Calculated properties

Within transition-state theory on r2SCAN+rVV10 (no better than guessing on published processes), the initial uptake of PH3 with no inhibitor on Si(100)-(2×1) with Cl-Si-Si-Cl dimers versus OH-terminated amorphous SiO₂ (4.1 groups/nm²) (precursor partial pressure 10 Pa) (remark: this method missed its lab check on sticking probabilities; first steps on ideal surfaces, not a film's selectivity; one patch of a glass that a learned potential made; the limits are for a further step that takes 1 s or no time; the slab has a lower form; this approach missed its lab check on selectivity) is found to have a lower limit of log₁₀[r_uptake(Cl-terminated Si)/r_uptake(SiO₂)] at 400 °C of 8.1, a lower limit of log₁₀[r_uptake(Cl-terminated Si)/r_uptake(SiO₂)] at 500 °C of 7.0, a lower limit of log₁₀[r_uptake(Cl-terminated Si)/r_uptake(SiO₂)] at 600 °C of 6.2, a log₁₀ of the Cl-terminated Si to SiO₂ uptake-rate ratio at 400 °C (upper limit) of 12.0, a log₁₀ of the Cl-terminated Si to SiO₂ uptake-rate ratio at 500 °C (upper limit) of 11.2 and a log₁₀ of the Cl-terminated Si to SiO₂ uptake-rate ratio at 600 °C (upper limit) of 10.0.